Simulation summary

PBEsol run on La3Ir4P4 (space group Immm, No. 71) finished: density of states within about 0.4 eV of the Fermi level = 0.407 states/eV per atom
PBEsol run on Y5Ge3O (space group P63/mcm, No. 193), Y-site La (La_Y) (8-fold site), 1 of 20 replaced finished: density of states within about 0.4 eV of the Fermi level = 0.411 states/eV per atom
HSEsol run on CuIn2 (space group I41/acd), neutral Cu vacancy, 24-atom cell finished: density of states within about 0.4 eV of the Fermi level = 0.285 states/eV per atom
r2SCAN run on Sr3PdGa3 (space group P-1) finished: density of states within about 0.4 eV of the Fermi level = 0.667 states/eV per atom
PBEsol run on Sr4TaTi3O12 (space group Im-3m, No. 229), neutral native O interstitial (O_i), 40-atom simulation cell finished: density of states within about 0.4 eV of the Fermi level = 0.043 states/eV per atom
HSE06 run on Ca2RuIr3Si4 (space group P-4m2, No. 115), neutral native Ru interstitial (Ru_i), 40-atom simulation cell finished: density of states within about 0.4 eV of the Fermi level = 0.296 states/eV per atom
LDA run on La3Co2Ge4 (space group C2/m, No. 12), Ge-site Bi (Bi_Ge) (3-fold site), 1 of 12 replaced finished: density of states within about 0.4 eV of the Fermi level = 0.724 states/eV per atom
HSE06 run on Ti2NiPd (space group Cmmm, No. 65) finished: density of states within about 0.4 eV of the Fermi level = 0.917 states/eV per atom
HSE06 run on MgSn2 (space group R32, No. 155), Mg-site In (In_Mg), 1 of 8 replaced (remark: doubtful) finished: density of states within about 0.4 eV of the Fermi level = 0.375 states/eV per atom
r2SCAN+SOC run on Ni6Cu4Sn3Bi (space group Cm) finished: density of states within about 0.4 eV of the Fermi level = 0.513 states/eV per atom
MS0 run on Ta3W2Mo (space group Pm, No. 6), neutral Ta vacancy (V_Ta) (next to 5 Ta and 3 W), 36-atom simulation cell finished: density of states within about 0.4 eV of the Fermi level = 0.740 states/eV per atom
PBEsol run on Ag3GaAl2 (space group Pmmn), neutral Ag vacancy (site 1 of 2), 24-atom cell (remark: doubtful) finished: density of states within about 0.4 eV of the Fermi level = 0.253 states/eV per atom
r2SCAN-L run on MgRuRhSi (space group F-43m, No. 216), Si-site Sn (Sn_Si), 1 of 8 replaced finished: density of states within about 0.4 eV of the Fermi level = 0.370 states/eV per atom
HSE03 run on Li4Ba3Bi4 (space group C2/m, No. 12), Bi-site Ge (Ge_Bi) (6-fold site), 1 of 12 replaced finished: density of states within about 0.4 eV of the Fermi level = 0.233 states/eV per atom
r2SCAN-L run on La5GeSe4 (space group I4/m) finished: density of states within about 0.4 eV of the Fermi level = 0.508 states/eV per atom
LDA run on Ir3Ni5Si8 (space group Cm), neutral Ni vacancy (next to 2 Ir, 2 Ni and 6 Si), 32-atom cell finished: density of states within about 0.4 eV of the Fermi level = 0.266 states/eV per atom